According to HISS, one added water molecule (whole or as two hydroxyls) in amorphous Ga-Zn oxide (Ga:Zn = 5:1) (at a site beside a void where it rests at charge 0 as a whole molecule, with O bonded to Ga at 1.96 Å) (remark: a learned potential made the glass; not checked against measurements, and a related check on crystals missed; one site in one model) has an energy of two hydroxyls relative to the intact molecule of 0.44 eV.